Simulation summary

r²SCAN+rVV10 gives a 2D sheet of monoclinic Cl4GeMn (space group C2/m) (1-layer slab) an E_vac − E_CBM of 3.66 eV.
mBEEF gives the (100) face of monoclinic CdK2S4Sn (space group C2) (thickness t = 10.6 Å) an E_vac − E_CBM of 3.74 eV.